Calculated properties

Ga16Pd3Y4 (space group #123), (112) surface
functional: PBEsol
surface energy σ: 1.18 J m-2

CdSb2 (space group #164)
functional: r2SCAN+D4
bulk modulus B0: 47 GPa

Y2Mo3O12 (space group Pba2)
functional: HSE06
formation energy: -2.57 eV/atom

Sr2YTaO6 (strontium yttrium tantalate) (space group #87)
functional: r2SCAN
formation energy: -3.45 eV/atom

ordered Mg0.5Hg0.5Te (space group #122), temperature: 300
functional: r2SCAN
lattice thermal conductivity along the most conductive direction at 300 K (BTE, r2SCAN): 0.82 W m-1 K-1
direction-averaged phonon thermal conductivity of the isotopically pure crystal at 300 K from the Boltzmann transport equation with r2SCAN: 0.81 W m-1 K-1
proportion of heat-carrying phonon scattering due to four-phonon interactions in an r2SCAN BTE calculation at 300 K: 30.7 %
thermal-conductivity-weighted median phonon mean free path at 300 K from r2SCAN BTE calculations: 49.5 nm
a-axis lattice thermal conductivity at 300 K (r2SCAN, phonon BTE): 0.79 W m-1 K-1
lattice contribution to the thermal conductivity along b at 300 K (Boltzmann transport, r2SCAN meta-GGA): 0.79 W m-1 K-1

β-sodium metavanadate
functional: a photodiode's simulation (drift-diffusion, with HSE06's gap and AMSET on r2SCAN's bands)
remark: for evenly absorbed light, since the calculation absorbs none
bandwidth (BW) as a photodiode: 0.16 GHz
saturation photocurrent density: 59.7 A/cm²

LaVO4 (lanthanum vanadate) (space group #14), temperature: 300
functional: r2SCAN
lattice thermal conductivity along the most conductive direction at 300 K (BTE, r2SCAN): 2.55 W m-1 K-1
direction-averaged phonon thermal conductivity of the isotopically pure crystal at 300 K from the Boltzmann transport equation with r2SCAN: 2.21 W m-1 K-1
proportion of heat-carrying phonon scattering due to four-phonon interactions in an r2SCAN BTE calculation at 300 K: 8.2 %
thermal-conductivity-weighted median phonon mean free path at 300 K from r2SCAN BTE calculations: 10.4 nm
a-axis lattice thermal conductivity at 300 K (r2SCAN, phonon BTE): 1.95 W m-1 K-1
lattice contribution to the thermal conductivity along b at 300 K (Boltzmann transport, r2SCAN meta-GGA): 2.13 W m-1 K-1

Lu5Pb3 (space group #193)
functional: r2SCAN
mass density: 11.42 g/cm³
E_hull (compound itself excluded from the hull): -71 meV/atom
cohesion energy: 4.33 eV/atom
density of states at the Fermi level: 0.50 per eV per atom